| Formula | Space group | Theory | Remark | Highest phonon wavenumber at q = 0 (without LO–TO splitting) [cm⁻¹] |
|---|---|---|---|---|
| hexagonal RbBeAs | No. 187 | DFT-PBEsol | without LO-TO splitting | 532 |